| formula | space group | case | functional | relative change in the (0001) interplanar spacing [%] |
|---|---|---|---|---|
| trigonal VMo2WS8 | #156 | +1.5% biaxial strain in the (0001) plane | PBE+D3(BJ) | -0.492 |
| trigonal Zn4Mg2SSe5 | #156 | -0.8% biaxial strain in the (0001) plane | DFT (PBE) | 0.506 |